Computed values

Formula; Symmetry; Functional; Interband ε2 (0.5 eV); Interband ε2 (0.75 eV); Interband ε2 (1 eV); Interband ε2 (1.25 eV); Interband ε2 (1.5 eV); Interband ε2 (2 eV)
AgAuZnAl; #216; DFT-r2SCAN; 31; 6.2; 2.2; 3.2; 21; 24